{"compound": "tetragonal Zr4AuIn3", "space_group": "P4/mmm, no. 123", "method": "r²SCAN", "elastic stiffness constant C11 [GPa]": 161, "elastic stiffness constant C12 [GPa]": 71.8, "elastic stiffness constant C13 [GPa]": 86.6, "elastic stiffness constant C33 [GPa]": 156, "elastic stiffness constant C44 [GPa]": 82.4, "elastic stiffness constant C66 [GPa]": 40.1}
{"compound": "Y3Au2Al7", "space_group": "Cmmm", "method": "r²SCAN", "resistivity × MFP, worst axis [×10⁻¹⁶ Ω m²]": 43.7}
{"compound": "tetragonal WPd14Cu", "space_group": "P4/mmm, no. 123", "method": "r²SCAN", "enthalpy of formation [eV/atom]": -0.06}
{"compound": "BaCaMgAl", "space_group": "F-43m", "method": "r²SCAN", "average QTAIM atomic volume of Ba [Å³]": 31.1, "average QTAIM atomic volume of Ca [Å³]": 18.0, "average QTAIM atomic volume of Mg [Å³]": 34.5, "average QTAIM atomic volume of Al [Å³]": 48.5}